Computed values

amorphous Si$_3$N$_4$ with 4.3×10¹⁴ cm⁻² NH$_2$ and 4.3×10¹⁴ cm⁻² NH, HfCl4 adsorbed on a full inhibitor layer of 2,2,6,6-tetramethyl-3,5-heptanedione (enol) (bound by Hthd + NH2* → C11H19O2* + NH3; 1.7 per nm²), 1.16 nm² periodic slab model by rev-vdW-DF2//r2SCAN+rVV10 (remark: not checked against measurements; one patch of a glass that a learned potential made; the slab has a lower form) -> molecular adsorption energy, E(surface + molecule) − E(surface) − E(molecule) -0.37 eV
Si(110):H with one H on every top-layer Si atom, after uptake of 0.8 HF per nm², in-plane supercell area: 1.25 nm2 by r2SCAN+rVV10 (remark: a rebuilt layer, which a real surface needn't reach; this method missed its lab check on level shifts) -> change in vacuum level on surface modification, aligned to the potential in the slab interior 0.31 eV
clean Mo(110), reaction HBpin → C6H12BO2* + H* (by C-H scission; HBpin = pinacolborane), 1.12 nm² periodic slab model by optB88-vdW//r2SCAN+rVV10 (remark: not checked against measurements) -> E(adsorbed products) − E(separated reactants), with the surface annealed -2.16 eV
ferroelectric orthorhombic hafnia, titanium incorporated on the hafnium sublattice (Ti$_\text{Hf}$), total magnetic moment 1 μB for q = -1 and 2 μB for q = -2 by DFT-HSE06 (remark: such values missed their lab check) -> energy released on relaxing charge state -1 from the equilibrium geometry of charge state -2 to its own 0.96 eV, Huang–Rhys factor S for relaxation in charge state -1 from the geometry of charge state -2 16, effective phonon frequency ħΩ for charge state -1 in the -1/-2 configuration coordinate diagram 53 meV, energy released on relaxing charge state -2 from the equilibrium geometry of charge state -1 to its own 0.89 eV, Huang–Rhys factor S for relaxation in charge state -2 from the geometry of charge state -1 16, effective phonon frequency ħΩ for charge state -2 in the -1/-2 configuration coordinate diagram 50 meV
Σ33 (441)[1-10] symmetric tilt grain boundary in CsCl-type NiAl by DFT-r2SCAN -> minimum Al-Al distance 2.57 Å, shortest Al–Ni interatomic distance 2.27 Å, minimum Ni-Ni distance 2.31 Å
Al(N(CH$_3$)$_3$)/CoAl(110) (Al/Co-terminated) by rev-vdW-DF2 (remark: this method missed its lab check) -> E$_f$ (vs. Al(s), CH$_4$(g), NH$_3$(g), H$_2$(g)) 0.60 eV
CH$_3$N(CH$_2$)CH$_3$* dissociation to CH$_3$N(CH)CH$_3$* + H* on Ni-terminated δ-Ni$_2$Si(100) (cell axes ordered b < a < c) by RPBE//rev-vdW-DF2 -> E$_a$ from the adsorbed reactant 0.94 eV
a-InGaZnO (In:Ga:Zn = 10:1:1), Ga atom (bonded to 4 O at 1.81 to 1.87 Å), pristine structure from quench run 4 by HSE06 on r2SCAN geometries (remark: such values missed their lab check; a learned potential made the glass) -> nuclear quadrupole coupling constant C_Q of ⁷¹Ga 8.6 MHz
isolated neutral Ni–Y atom pair, lowest state found, head-on (180° c.m. scattering), c.m. energies by scalar-relativistic LDA (remark: not checked against measurements) -> minimum approach distance at an energy of 1000 eV 0.595 Å, minimum approach distance at an energy of 3000 eV 0.415 Å
F_i defect in amorphous In-Ga-Zn oxide, cation ratio In:Ga:Zn = 2:3:1, fluoride-type F with two In nearest neighbors (2.09, 2.23 Å), defect in the -1 state by DFT-r2SCAN (remark: a learned potential made the glass) -> largest harmonic vibrational wavenumber with only the defect atoms free to move 418 cm-1, QTAIM charge of that F atom -0.79 e
amorphous hydrogenated silicon carbonitride (a-SiCN:H) containing 39 at.% hydrogen (Si$_{36}$N$_{22}$C$_{28}$H$_{54}$ model), reaction Si-C + CH3OH → Si-OCH3 + H-C of one molecule with one Si-C bond, search over bonds of this kind, lowest result by PBE0-D3(BJ) on r2SCAN+rVV10 geometries (remark: the same calculation in r2SCAN+rVV10 missed its lab check on reaction energies; the glass is a bond-switching model) -> ΔE$_r$ with respect to the isolated gas molecule and the empty glass host (exothermic if < 0) -2.13 eV
amorphous InGaZnO$_4$ with a low mass density of 4.75 g cm⁻³, O atom (of a hydroxyl; neighbours Zn at 2.02 Å (which has 4 O), Zn at 2.12 Å (4 O), In at 2.15 Å (5 O); H at 0.978 Å; 0.98 Å from the defect) at interstitial H (charge +1; as a hydroxyl; nearest metals Zn at 2.3 Å, Zn at 2.4 Å, In at 2.6 Å, Zn at 2.7 Å and Ga at 2.9 Å) by DFT-r2SCAN (remark: such values missed their lab check; a learned potential made the glass) -> ¹⁷O quadrupole coupling constant (C_Q) -5.67 MHz, asymmetry η$_Q$ of the quadrupole coupling tensor 0.68
a Si dangling bond (backed by three C) with added H near the interface of nitrided SiO2 on the polar faces of 4H-SiC, 0.7 Å into the 4H-SiC from interface 1, the Si face, (0001), of 4H-SiC against nitrided SiO2 by DFT-r2SCAN (remark: one site in one model; a lower structure may be missing; the same calculation in HSE06 missed its lab check) -> energy change on passivation with the atomic chemical potential set by H$_2$ molecules and the Fermi level at the center of the 4H-SiC bandgap (negative if energy is released) -1.55 eV
bare Cu(111) vs. a-SiO$_2$ (4.1 OH/nm²), initial uptake of tetrakis(dimethylamido)hafnium after the inhibitor benzotriazole (100 Pa; a layer with a one-molecule gap in each cell wherever it stays), partial pressure of the precursor: 10 Pa by transition-state theory on rev-vdW-DF2//r2SCAN+rVV10 (no better than guessing on published processes) (remark: this method missed its lab check on sticking probabilities; first steps on ideal surfaces, not a film's selectivity; one patch of a glass that a learned potential made; the limits are for a further step that takes 1 s or no time; the slab has a lower form; this approach missed its lab check on selectivity; uptake on Cu(111) may be too high; uptake on SiO2 may be too low) -> lower bound on log10 of the ratio of uptake rates, Cu(111) to SiO$_2$, at 150 °C -22.8, lower bound on log10 of the ratio of uptake rates, Cu(111) to SiO$_2$, at 250 °C -20.2, lower bound on log10 of the ratio of uptake rates, Cu(111) to SiO$_2$, at 350 °C -18.4, upper end of the range of log10(rate on Cu(111) / rate on SiO$_2$) for uptake at 150 °C -18.8, upper end of the range of log10(rate on Cu(111) / rate on SiO$_2$) for uptake at 250 °C -15.1, upper end of the range of log10(rate on Cu(111) / rate on SiO$_2$) for uptake at 350 °C -13.0
H_i defect in amorphous In-Ga-Zn oxide, cation ratio In:Ga:Zn = 1:1:2, 162-atom supercell, sample 2 by HISS (remark: a learned potential made the glass; not checked against measurements) -> charge transition level ε(+1/-1) below the CBM using the lowest-energy site of each charge state (-1 state restricted to the hydride) -0.18 eV, E$_c$ − E(+1/-1), lowest-energy site for each charge state 0.16 eV
gaseous Hf(O)H, name: hydridooxohafnium by ωB97M-V without VV10//ωB97X-D3(BJ) -> permanent electric dipole moment 4.67 D
one F atom on free-standing monolayer 1H-MoS2 with O in place of one S of the upper face by transition-state theory on rev-vdW-DF2 on r2SCAN+rVV10 geometries (remark: not checked against measurements; the atom probably desorbs more easily than it passes; rough, by a factor of ten or more; no tunnelling) -> log10 of the rate of crossing the barrier through the sheet in s⁻¹ (from where it lands from above, 25 °C) -39.3, log10 of the rate of crossing the barrier through the sheet in s⁻¹ (from where it lands from above, 400 °C) -10.7
Si2N2O [Cmc21], vacancy of N next to a vacancy of Si, charge 0, spin 1/2, about C1 symmetry, nucleus: O with 2 Si at 1.66 Å, 3.0 Å from the atom with the most spin by r2SCAN on HSE06 geometries (remark: in a test radical the isotropic part was over 25% off the all-electron value) -> isotropic hyperfine parameter a for ¹⁷O -8.97 MHz, anisotropic ¹⁷O hyperfine coupling constant b (A∥ = a + 2b) -2.14 MHz
gaseous Mn2(CO)10, name: dimanganese decacarbonyl by B2GP-PLYP-D3(BJ)//ωB97X-D3(BJ) (remark: not checked against measurements; the double hybrid and the other functionals disagree) -> vertical ionization potential 9.20 eV, first adiabatic ionization energy (cation relaxes to a rearranged structure) 9.14 eV
Si–Si bond breaking by NH$_3$ attack on Si(SiH$_3$)F$_2$-SiH$_3$ in water (cluster model for Si), explicit solvation by 3 further H2O, 1 mol dm⁻³ etchant, by an associative mechanism by DLPNO-CCSD(T)/CBS//B3LYP-D4 plus ωB97M-V/SMD solvation (remark: this method missed its lab check; in ωB97M-V/SMD it lies below a neighboring minimum, so is no barrier from that side) -> Gibbs free energy of TS3 (2 H transfers) relative to the separated reactants at 25 °C 96.9 kJ mol⁻¹
a-SiO$_2$ with an OH site density of 4.1 sites/nm², reaction [C2H3O2]* + Mo(C6H6)2 → [C2H3O2]Mo(C6H6)* + C6H6 at a full inhibitor layer of acetic acid (bound by AcOH + OH* → C2H3O2* + H2O; 3.4 per nm²), less one molecule per cell,, 1.45 nm² periodic slab model by rev-vdW-DF2//r2SCAN+rVV10 (remark: not checked against measurements; a structure isn't fully relaxed; one patch of a glass that a learned potential made; the slab has a lower form) -> overall energy change of reaction from isolated reactants to isolated products 1.17 eV
reaction RuCp2* + O* → Ru(cyclo[CCHCHCHCH])(Cp)* + OH* on Ru(0001) by optB88-vdW//rev-vdW-DF2 (remark: the same calculation in rev-vdW-DF2 missed its lab check) -> E$_{act}$ vs. separately adsorbed reactants 0.83 eV
amorphous In-Zn oxide (In:Zn = 1:5), O atom (bonded to 4 Zn; 2.82 Å from the defect) at an O vacancy holding one H (charge +1; as H on metal; the missing O was bonded to 1 In and 3 Zn; nearest metals Zn at 1.9 Å, Zn at 2.0 Å, In at 2.4 Å, Zn at 2.8 Å and Zn at 3.1 Å) by LAK on r2SCAN geometries (remark: such values missed their lab check; a learned potential made the glass) -> ¹⁷O quadrupole coupling constant (C_Q) 1.59 MHz
the gas-phase reaction SiMe3(NHSiMe3) + H2O → SiMe3(OH) + SiMe3(NH2) by transition-state theory on CCSD(T)//PBE0-D3(BJ) (remark: not checked against measurements; the barrier from the reactants' complex may be much higher) -> log10 of the reaction frequency per molecule (s⁻¹) in 100 Pa of co-reactant at 200 °C -11.5, log10 of the reaction frequency per molecule (s⁻¹) in 100 Pa of co-reactant at 300 °C -9.2, log10 of the reaction frequency per molecule (s⁻¹) in 100 Pa of co-reactant at 400 °C -7.6
O substituting for Se in freestanding pentagonal-structured monolayer PdSe$_2$ by rev-vdW-DF2 -> stable charge state at midgap Fermi level 0.00 e
Si$_3$N$_4$/Al$_{0.25}$Ga$_{0.75}$N structure with polar interfaces, Al atom (bonded to 4 N at 1.85 to 1.92 Å; 0.8 Å into the Al0.25Ga0.75N from the interface at the metal face (0001) of Al0.25Ga0.75N) in a stack by HSE06 ΔSCF (remark: atoms' shifts narrowly missed their lab check; one small model of the interface; the frozen core made Al's shifts 12% off in test molecules) -> core-level shift (CLS) of Al 2p from its mean binding energy at interior sites of the Al$_{0.25}$Ga$_{0.75}$N -0.09 eV
*CH$_2$CH(CH$_2$)O → *CH$_2$CHCH$_2$ + *O over Ir(111) by optB88-vdW//rev-vdW-DF2 (remark: not checked against measurements) -> reaction energy with each species adsorbed separately -0.37 eV
homogeneous gas-phase protolytic reaction between Zn(CH$_3$)$_2$ and N$_2$H$_4$ producing Zn(NH$_2$NH)(CH$_3$) and CH$_4$ by transition-state theory with Eckart tunneling on ωB97M-V//ωB97X-D3(BJ) (remark: this method missed its lab check on rates) -> common logarithm of the high-pressure limiting rate coefficient in cm³ molecule⁻¹ s⁻¹ at 100 °C -27.4, common logarithm of the high-pressure limiting rate coefficient in cm³ molecule⁻¹ s⁻¹ at 200 °C -24.6, common logarithm of the high-pressure limiting rate coefficient in cm³ molecule⁻¹ s⁻¹ at 300 °C -22.6, common logarithm of the high-pressure limiting rate coefficient in cm³ molecule⁻¹ s⁻¹ at 400 °C -21.2
reaction Ta((CH3)3CN)(NH3)* → Ta((CH3)3CNH)(NH2)* on N-terminated ε-TaN(10-11) by RPBE//rev-vdW-DF2 (remark: a much lower path may exist) -> E$_a$ from the adsorbed reactant 0.67 eV
fourth intermediate in the aqueous cleavage of the Si-N bond of Si(NH2)3-N(SiH3)2 (a cluster model of silicon nitride) by HF with acetic acid, 3 further explicit waters, etchant at 1 mol/L, its parts already together, associative path; at this point: adduct by ωB97M-V/SMD//B3LYP-D4 -> Si-N Wiberg bond order (bond to the leaving group) 0.59, partial charge on the central Si from IAO population analysis 1.75 e, leaving-nitrogen IAO charge -1.32 e
MoO$_3$(C$_3$H$_4$O$_3$)²⁻ ion in water solution, distorted trigonal bipyramidal, singlet, ligand bound by 1 alcohol O and 1 carboxyl O; ligand, in any protonation state: L-lactate by B3LYP-D4/C-PCM with no outer waters -> zero point energy E$_{ZP}$ 212.3 kJ mol⁻¹, coordination number of Mo 5
Mg and Si co-doped wurtzite Al$_{0.75}$Sc$_{0.25}$N (8.33% and 8.33% of cation sites, respectively), 0 GPa, Al$_{28}$Sc$_{12}$Si$_4$Mg$_4$N$_{48}$ quasirandom supercell, single configuration, one polar domain by DFT (LDA) (remark: not checked against measurements) -> piezoelectric modulus e$_{33}$ 2.52 C/m2, piezoelectric modulus e$_{31}$ -0.77 C/m2, piezoelectric modulus e$_{15}$ -0.31 C/m2, effective e$_{31}$ of a clamped film -2.29 C/m2